Within HISS, interstitial Tc in diamond cubic Si [Fd-3m] (net spin 1 μB at charge 0 and 2 μB at charge -1) is found to have a configuration-coordinate difference ΔQ between the q = 0 and q = -1 equilibrium geometries of 0.43 amu^½ Å and a maximum ionic displacement between the 0 and -1 charge states of 0.02 Å.
Within HSE06, oxygen vacancy near the interface of (0001)-oriented GaN with HfO2 (interface 1 between GaN (Ga face, (0001)) and amorphous HfO2, 2.5 Å into the HfO2, 3 Hf nearest neighbours) (remark: one site in one model; a metastable level; the defect moves or rebonds away from this site; this method missed its lab check; includes rebonding) is found to have a configuration-coordinate difference ΔQ between the +1 and 0 charge states of 13.0 amu^½ Å.